Simulation summary

formula  symmetry  case  functional  mean CLTE, 300 K to 1800 K (MD, universal potential) [ppm/°C]
Sc2AsS  R-3m  temperature: 1800  PET-MAD, by classical dynamics  14.5